Computed values

Q: What does HSE06 on r²SCAN geometries give for an O atom (bonded to 1 In and 2 Zn; 2.92 Å from the defect) at an O vacancy holding one H (charge +1; as H on metal; the missing O was bonded to 1 In and 2 Zn; nearest metals Zn at 1.8 Å, In at 2.1 Å, Zn at 2.4 Å, Zn at 3.4 Å and Zn at 3.5 Å) in amorphous In-Zn oxide (In:Zn = 1:1) (remark: such values missed their lab check; a learned potential made the glass; the structure isn't a minimum in HSE06)?
A: The ¹⁷O NMR quadrupolar coupling parameter C_Q is 4.75 MHz.

Task: estimate the LAK ΔSCF on r²SCAN geometries result for a Zn atom (neighbours O at 2.01, 2.10, 2.11, 2.14 and 2.19 Å; nearest metal Zn at 3.01 Å) in amorphous In-Ga-Zn oxide (In:Ga:Zn = 2:3:1) (defect-free, quenched sample 3) (remark: not checked against measurements; a learned potential made the glass).
Answer: Zn 2p XPS binding energy shift vs. the mean over Zn atoms in the defect-free film 0.18 eV

Q: What does HISS give for a defect pair of Ta substituting for Hf and Ba substituting for Hf in baddeleyite-type hafnium oxide (net spin moment: 1 μB for charge +2, 0 μB for charge +1)?
A: The mass-weighted structural difference ΔQ = (Σ mi ΔR_i²)^½ between charge states +2 and +1 is 3.74 amu^½ Å and the largest atomic displacement between the +2 and +1 charge states is 0.21 angstrom.

Q: What does G0W0@ωB97X-D3(BJ)//ωB97X-D3(BJ) give for gaseous MoFCl5 (name: pentachlorofluoromolybdenum) (remark: not checked against measurements)?
A: The binding energy of the occupied level numbered 13 from the HOMO, degenerate sets counted once is 25.3 eV, the binding energy of the occupied level numbered 14 from the HOMO, degenerate sets counted once is 25.9 eV and the binding energy of the occupied level numbered 15 from the HOMO, degenerate sets counted once is 36.1 eV.

Q: What does DFT (r2SCAN) give for P substituting for Al in wurtzite aluminum nitride (net spin moment: 1 μB for charge -3, 0 μB for charge -4) (remark: one charge is never the lowest (negative U); an unsure charge correction; one charge would lose its carrier to a band; such values missed their lab check)?
A: The 0 K emission peak width (FWHM) for capture of a VBM hole by the -4 charge state is 0.52 eV.

Task: estimate the DFT-PBEsol result for diffusion of the pair of substitutional B and a vacancy on Si sites in bulk tetragonal WSi2 (remark: the same calculation in r2SCAN missed its lab check).
Answer: E_mig 0.69 eV

Q: What does TASK give for a Ge dangling bond (backed by two Si and one Ge) near the interface of SiO2 on relaxed Si0.5Ge0.5(001) (0.6 Å into the Si0.5Ge0.5 from interface 2) (remark: one site in one model; shallow levels aren't counted)?
A: The most stable defect charge state with the Fermi energy at the valence-band maximum of Si0.5Ge0.5 is 0.00 e and the stable defect charge state at EF = EC of Si0.5Ge0.5 is -1 e.

Task: estimate the PBEsol ΔSCF on HSE06 geometries result for an O atom (bonded to 2 Si at 1.68 to 1.69 Å and 1 Hf at 2.72 Å; 4.3 Å from the defect's centre; 0.4 Å into the amorphous HfO2 from the interface) at a Si dangling bond (backed by three Si) with N in place of the Si (charge 0; 1.0 Å into the Si from the interface) in a stack of HfO2 on Si(001) (remark: atoms' shifts narrowly missed their lab check; one small model of the interface).
Answer: ΔBE (O 1s, same atom, with defect minus without) 0.01 eV, initial-state part of the defect-induced O 1s BE shift (same atom, with vs. without the defect) 0.03 eV and final-state (screening) contribution to the O 1s binding energy shift relative to the same atom in the defect-free structure -0.02 eV

Q: What does PBE0-D3(BJ)//ωB97X-D3(BJ) give for the gas-phase dissociative ionization e⁻ + Co(CO)2(NO)(thf) → Co(CO)2(thf)⁺ + NO + 2 e⁻ (thf: tetrahydrofuran) (remark: not checked against measurements)?
A: The Eth (thermochemical, 0 K) is 7.59 eV.

Task: estimate the r²SCAN with semicore states result for a Ga atom (bonded to 4 O at 1.80 to 1.90 Å) in amorphous Ga-Zn oxide (Ga:Zn = 1:1) (defect-free, quenched sample 5) (remark: such values missed their lab check; a learned potential made the glass).
Answer: NQCC C_Q for Ga-71 17.5 MHz

Q: What does r²SCAN with semicore states give for an O atom (bonded to 4 In at 2.07 to 2.28 Å) (the higher in coupling of 2 such) in amorphous In2O3 (defect-free, quenched sample 6) (remark: such values missed their lab check; a learned potential made the glass)?
A: The ¹⁷O NMR quadrupolar coupling parameter C_Q is 2.13 MHz.

Task: estimate the r²SCAN+rVV10 result for Si substituting for Bi in monoclinic BiSbTe3 in P2/m, monoclinic (atomically ordered alloy).
Answer: shortest Si–Te bond length, q = +1 2.56 angstrom, off-centre displacement of the Si atom at charge +1 0.70 angstrom, shortest Si–Te bond length, q = -1 2.78 angstrom and off-centre displacement of the Si atom at charge -1 0.01 angstrom

Task: estimate the DFT (r2SCAN) result for diffusion of interstitial Rh in cubic TiC (titanium carbide) in Fm-3m, cubic.
Answer: rhodium Bader net charge in the minimum-energy state -0.60 e, magnetic moment of the rhodium atom in the minimum-energy configuration 0 μ_B, relaxation volume in the lowest-energy state 20.1 Å³, d_min(Rh-C) in the lowest-energy configuration 2.04 angstrom and d_min(Rh-Ti) in the lowest-energy configuration 2.28 angstrom

Q: What does r²SCAN+rVV10//rev-vdW-DF2 give for the reaction W((CH3)3CN)2(N(CH3)2)2(g) + CH3OH(g) → W(s) + HN(CH3)2(g) + CH3NCH2(g) + 2 CH3CN(g) + CO(g) + 4 CH4(g) (remark: this method missed its lab check, putting depositions too far uphill)?
A: The ΔE_elec of reaction is 3.46 eV, the ΔG at 200 °C with each gas at 1 bar is -2.17 eV, the ΔG at 300 °C with each gas at 1 bar is -3.22 eV and the ΔG at 400 °C with each gas at 1 bar is -4.25 eV.

Q: What does DD-PBE0 on HSE06 geometries give for Mn on Ge's site in rutile GeO2 in P42/mnm (charge -1, spin 2, about D2h symmetry, nucleus: Ge with 6 O at 1.85 to 1.93 Å, 2.86 Å from the atom with the most spin, mean of 2 alike)?
A: The ⁷³Ge NQCC (eQV_zz/h) is -22.8 MHz and the net spin within the atom's Voronoi cell is 0.005 electrons.

Q: What does HSE06 (partly with r²SCAN force constants) + T-matrix and Boltzmann transport give for W substituting for Ge in zinc-blende Ge0.5Si0.5 (modeled as ordered, q = -2 defects at 1E20/cm³, no phonon scattering by electrons or holes) (remark: the same calculation in r2SCAN missed its lab check on dopants that give free carriers; from a small supercell, whose images affect the defect strongly; the real, disordered material conducts heat much less well)?
A: The relative decrease in lattice thermal conductivity κL at room temperature is 67 % and the 1/κ_defective − 1/κ_pristine at room temperature is 15 m K/kW.

Q: What does r²SCAN with semicore states give for an O atom (bonded to 4 In at 2.05 to 2.53 Å) in amorphous In-Ga-Zn oxide (In:Ga:Zn = 4:1:1) (defect-free, quenched sample 7) (remark: such values missed their lab check; a learned potential made the glass)?
A: The ¹⁷O NMR quadrupolar coupling parameter C_Q is -3.12 MHz.

Task: estimate the RPBE//rev-vdW-DF2 result for the dissociation of adsorbed HCOOH to adsorbed HCOO and H on Mo(110) with 2.3 preadsorbed acetylacetonate ligands per nm² (1.75 nm² cell, acac: acetylacetonate) (remark: the layer has a lower arrangement that the search missed).
Answer: reverse barrier referenced to the products adsorbed separately 1.44 eV

Task: estimate the LDA on r²SCAN+rVV10 geometries result for a zero-bias junction of FE ZrO2(001) (Pca2_1) with B-terminated ZrB2(0001) on both sides (8 cation layers thick, AlB2-type ZrB2 strained to match the film, abrupt interfaces, single domain, polarization referenced to cubic fluorite) (remark: the same calculation in HSE06 missed its lab check).
Answer: electron SBH at the interface on the head side of the polarization vector 1.78 eV and Φp (P pointing toward the interface) 2.07 eV

Q: What does RPBE on rescaled r²SCAN geometries give for interstitial Cl in orthorhombic IrSi (iridium monosilicide) in Pnma, orthorhombic (a further low-energy defect structure, host Si shifted out of lattice positions, 2 Si and 3 Ir around the Cl atom, which lies 0.74 Å from the closest ideal Si site) (remark: not checked against measurements; the small cell strains the interstitial, raising its energy)?
A: The E − E_min, E_min being r2SCAN's most stable Cl site (1 Si and 3 Ir neighbours, host Si off its ideal sites), without zero-point correction is 0.01 eV.

Task: estimate the detailed balance with unit sticking on rev-vdW-DF2 result for C2H4/Ir(100) (remark: this method missed its lab check on binding energies).
Answer: log10(kd/s⁻¹) for desorption at 200 °C -0.7, log10(kd/s⁻¹) for desorption at 300 °C 2.3 and log10(kd/s⁻¹) for desorption at 400 °C 4.4

Q: What does r²SCAN+rVV10 give for a single Re adatom on one-layer MoTe2 (not reacted with the substrate) (remark: this method missed its lab check; an atom lies within the surface)?
A: The E_bind vs. free atom (> 0 if bound) is 4.79 eV.

Task: estimate the harmonic transition-state theory on optB88-vdW//rev-vdW-DF2 result for the reaction Ru(CH2CHCHCH2)(PhEt)* → Ru(CH2CHCCH2)(PhEt)* + H* on Ru(10-15) precovered with 11.8 H per nm² (1.69 nm² cell, PhEt: ethylbenzene) (remark: the same calculation in rev-vdW-DF2 missed its lab check on clean surfaces' barriers; an adsorbate's ring lies on the surface, and has nearly left its metal; may be too fast, as any rise to the separated fragments isn't counted).
Answer: log10 of the forward rate constant in s⁻¹ at 200 °C 5.4, log10 of the forward rate constant in s⁻¹ at 300 °C 6.7 and log10 of the forward rate constant in s⁻¹ at 400 °C 7.7

Task: estimate the r²SCAN ΔSCF on r²SCAN+rVV10 geometries result for a Si atom (in F2Si; bonded to 2 F, and to 2 O of the surface) of the adsorbed product of the step O-H* + O-SiF3* → (O)2SiF2* + HF (earlier: SiF4 binds at O-H and loses F as HF) on amorphous SiO2 with 4.1 OH per nm² (coverage 0.69 per nm²) (remark: its lab check passed, but had no case like this; one small patch, and a learned potential made the glass; the surface is metastable, as it has a lower form; the product may have lower forms).
Answer: Si 2p3/2 core ionization energy (relative to the vacuum level of the surface with no adsorbate, calibrated using one experimental peak) 110.08 eV, Si 2p3/2 chemical shift referenced to the substrate's own Si 2p3/2 line 1.22 eV, Si 2p3/2 CLS in the initial-state approximation, relative to the substrate peak 0.54 eV and screening component of the substrate-referenced silicon 2p3/2 binding-energy shift 0.68 eV